Calculated properties

InGa₂P₂Sb in Imm2, No. 44 was studied in r2SCAN (remark: doubtful), where its hole effective mass (harmonic mean over directions) equals 0.129 mₑ.

Within r2SCAN+SOC, barium zirconium tungsten nitride (BaZrWN₄) in P2₁/m, No. 11 (remark: doubtful) is found to have a hole effective mass (harmonic mean over directions) of 1.578 mₑ.

Within BEEF-vdW, a 2D slab of zirconium tin platinum selenide (ZrSn₂PtSe₈) in C2, No. 5 (1 layer thick) is found to have a hole effective mass (harmonic mean over directions) of 0.371 mₑ.

Within rSCAN, lithium silver chloride (LiAg₃Cl₄) in I-42m, No. 121 is found to have a hole effective mass (harmonic mean over directions) of 1.855 mₑ and a median optical excitation energy of 8.858 eV.

SrYSe₂F in P4/nmm, No. 129 was studied in mBEEF (remark: doubtful), where its hole effective mass (harmonic mean over directions) equals 1.258 mₑ.

Within vdW-DF3-opt1, Hg₂Zn₃S₄Se in I-4m2, No. 119 is found to have a hole effective mass (harmonic mean over directions) of 0.141 mₑ.

YSbS₃ in P2₁/m, No. 11 was studied in r2SCAN, where its hole effective mass (harmonic mean over directions) equals 0.720 mₑ.

PdSeO₃ in C2/m, No. 12 was studied in rVV10 (remark: doubtful: differences from other cells or methods may come from unequal k-meshes, smearings or other settings), where its hole effective mass (harmonic mean over directions) equals 2.740 mₑ.